{"compound": "Sr3Au4Zn2In2 intermetallic", "space_group": "P-3m1, trigonal", "method": "r²SCAN", "PDOS(EF) of strontium 4d orbitals per eV per atom of Sr": 0.56, "PDOS(EF) of gold 5d orbitals per eV per atom of Au": 0.060, "PDOS(EF) of zinc 3d orbitals per eV per atom of Zn": 0.004, "PDOS(EF) of indium 5s orbitals per eV per atom of In": 0.066, "PDOS(EF) of indium 5p orbitals per eV per atom of In": 0.61}